{"formula": "thermal atomic layer deposition of Rh on the (111) face of rhodium from (η4-buta-1,3-diene)(η5-cyclopentadienyl)rhodium(I) and then O2", "case": "doses: 10 Pa for 2 s then 100 Pa for 10 s, with 5 s purges", "xc": "a mean-field microkinetic model on RPBE//rev-vdW-DF2 (worse than guessing on published processes)", "remark": "this model missed its lab check; the precursor already loosens a ligand as it lands; the model has no sink for the precursor's carbon, so any that stays limits growth; self-limited growth", "net areal density of Rh atoms added per cycle at 300 °C [atoms/nm²]": 1.5}
{"formula": "wurtzite GaN", "case": "copper incorporated on the gallium sublattice, charge 0, spin 1, about Cs symmetry, nucleus: N with 3 Ga at 1.91 to 1.95 Å and 1 Cu at 1.96 Å, 1.96 Å from the atom with the most spin, mean of 2 alike", "xc": "HSE06", "net p-electron spin within the atom's projector augmented-wave sphere [electrons]": 0.109}
{"formula": "Cu", "sg": "Fm-3m", "case": "adsorbed atomic O on the (111) surface, unreconstructed, with the A step (close-packed, with a square microfacet), on the vicinal (557) surface with terraces 12.4 Å wide, one O per 7.6 Å of step, with O in the terrace's middle, in an hcp hollow, bonded to 3 Cu of the terrace", "xc": "PBEsol", "remark": "not checked against measurements; on a coarse k-mesh; may be a saddle", "relative energy ΔE with respect to the preferred site in the middle of the terrace [eV]": 0.17}
{"formula": "the reaction Si(CH3)2(N(C(CH3)(NCH3))(CH3))* → Me-amd* + Si(CH3)2* on Ni(111)", "case": "Me-amd: N,N'-dimethylacetamidinate", "xc": "RPBE//rev-vdW-DF2", "activation barrier relative to the adsorbed reactant [eV]": 0.26}
{"formula": "gaseous GaMe(NEt2)", "case": "name: (diethylamido)(methyl)gallium", "xc": "PBE0-D3(BJ)//ωB97X-D3(BJ)", "remark": "not checked against measurements", "vertical IE [eV]": 7.04, "adiabatic ionization energy [eV]": 5.65, "vertical electron affinity (VEA) [eV]": 0.63, "adiabatic electron affinity (EA_a) [eV]": 1.19, "negative-ion vertical detachment energy [eV]": 1.52}
{"formula": "electron-induced heterolytic dissociation GeCl2(PH3) → GeCl2⁻ + PH3⁺ in the gas phase", "xc": "CCSD(T)//ωB97X-D3(BJ)", "remark": "not checked against measurements", "thermochemical onset at 0 K [eV]": 8.72}
{"formula": "hydroxylated monoclinic ZrO2(-111), with 4.5 bridging OH per nm²", "case": "intact adsorbed MeOH, coverage 0.75 per nm²", "xc": "r2SCAN on r2SCAN+rVV10 geometries", "remark": "a bond of the surface opens", "change in the vacuum energy level from the adsorbate-free to the adsorbate-covered surface [eV]": -0.18}
{"formula": "Ti(CH3CH(CH3)O)3 adsorbed on Al-terminated Al3Ti(110)", "xc": "optB88-vdW//rev-vdW-DF2", "remark": "the same calculation in rev-vdW-DF2 missed its lab check", "formation energy relative to Ti(s), CH4(g), H2O(g) and H2(g) [eV]": 0.15}
{"formula": "isolated neutral B–Mo diatomic system", "case": "lowest-energy electronic solution found, vs. two non-interacting atoms", "xc": "scalar-relativistic LDA", "remark": "not checked against measurements", "interatomic potential at 0.125 Å [eV]": 9723.6, "interatomic potential at 0.15 Å [eV]": 7022.7, "interatomic potential at 0.2 Å [eV]": 4107.4, "interatomic potential at 0.25 Å [eV]": 2662.0, "interatomic potential at 0.3 Å [eV]": 1787.9, "interatomic potential at 0.35 Å [eV]": 1224.6}
{"formula": "wurtzite Al0.75Sc0.25N co-doped with Mg (4.17% of cation sites) and Zr (4.17% of cation sites)", "case": "stress-free, Al32Sc12Zr2Mg2N48 SQS supercell, one configuration", "xc": "LDA", "remark": "the same calculation in HSE06 missed its lab check", "computed E_gap (counting any defect levels) [eV]": 2.92}
{"formula": "pristine Mo(110)", "case": "surface Mo atom (bonded to 10 Mo, and to N and Sn of the adsorbate; 0.2 Å above the adsorbate-free surface's top heavy atom; one of 2 alike) beside intact adsorbed Sn(NMe2)4, surface coverage 0.89 nm⁻²", "xc": "r2SCAN+rVV10", "remark": "at best metastable, as a reacted form is lower", "lower end of the Mo–Mo bond-length range [Å]": 2.73, "longest Mo–Mo bond [Å]": 3.31, "distance from surface Mo to the bonded N atom of the adsorbate [Å]": 2.22, "distance from surface Mo to the bonded Sn atom of the adsorbate [Å]": 2.91}
{"formula": "β-Si3N4(0001) with 6.0 NH2 and 6.0 NH per nm²", "case": "band of the wag of NH2 bonded to Hf and Si (the 3rd highest in wavenumber of 3 such; one mode per cell) at the reacting site before the step N-HfCl3* + NH3 → N-HfCl2(NH2)* + HCl (earlier: HfCl4 binds at N-H and loses Cl as HCl), 1.5 nm² cell", "xc": "r2SCAN+rVV10", "remark": "such values missed their lab check in r2SCAN+rVV10; less sure, as it couples to atoms that were held", "harm. freq. [cm^-1]": 741, "harmonic frequency of the deuterated isotopologue (D replacing H) [cm^-1]": 568}